Computed values

At the RPBE-D3//r2SCAN+rVV10 level, SiMe3(OEt) adsorbed on amorphous SiO2 with 4.1 Si-CH3 per nm² (associative (non-dissociative) adsorption at 0.69 nm⁻²) (remark: not checked against measurements; one small patch, and a learned potential made the glass) shows an adsorbate binding energy E_b (more negative = stronger binding) of -0.56 eV.